First-principles data

Q: What does B3LYP-D4/C-PCM with 12 explicit outer waters give for the aqueous [VO2(H3SiO4)(OH)]⁻ ion (tetrahedral, singlet, ligand bound by 1 O, protonated at O ×3; ligand, in any protonation state: silicate)?
A: The average V–O(ligand) bond length is 1.810 Å, the average V=O bond length is 1.639 Å, the mean V–O(hydroxido) bond length is 1.795 Å, the number of H-bonds donated to outer-shell waters is 4 and the no. of H-bonds accepted from outer H₂O is 8.

Task: estimate the B3LYP-D4/C-PCM with 12 explicit outer waters result for aqueous [VO(HO2)(O2)(H2O)2] (pentagonal bipyramidal, singlet, ligand bound by 3 O and 1 OH, protonated at coordinated O; ligand, in any protonation state: peroxide) (remark: a species may have a lower form).
Answer: average V–O(ligand) bond length 1.868 Å, mean bond length from V to the ligand's OH 2.023 Å, average V=O bond length 1.598 Å, average V–Ow bond distance 2.231 Å, number of H-bonds donated to outer-shell waters 5 and no. of H-bonds accepted from outer H₂O 4